1. rutile TiO2 with 2 In for Ti and 1 O vacancy in 24 formula units, lowest arrangement found, stress-free, space group P1, the ideal rutile cell's axes a ≤ b: r2SCAN+rVV10 (remark: not checked against measurements; the rutile cell can't hold a distortion that may lower it) lattice parameter along the a axis 4.614 angstrom, unit-cell edge length b 4.615 angstrom, length of lattice vector c 2.992 angstrom, cell volume divided by the number of formula units 31.84 Å3, maximum deviation from 90° of the angles between lattice vectors 1.1 °
2. ZB AlN containing 12.5% zinc and 12.5% germanium (cation basis), stress-free, one quasi-random Al36Zn6Ge6N48 cell: r2SCAN (remark: not checked against measurements) cell parameter a 4.404 angstrom
3. layered hexagonal AlN co-doped with 8.33 cat% Sr and 8.33 cat% Ti, held flat, stress-free, one quasi-random Al40Sr4Ti4N48 cell: r2SCAN+rVV10 (remark: not checked against measurements) cell parameter a 3.380 angstrom, unit-cell dimension along the c axis 4.302 angstrom
4. ZB GaN containing 33.3% calcium and 16.7% niobium (cation basis), stress-free, one quasi-random Ga24Ca16Nb8N48 cell: r2SCAN+rVV10 (remark: not checked against measurements) cell parameter a 4.794 angstrom
5. ZB AlN containing 8.33% magnesium and 8.33% germanium (cation basis), stress-free, one quasi-random Al40Mg4Ge4N48 cell: PBEsol (remark: not checked against measurements) cell parameter a 4.407 angstrom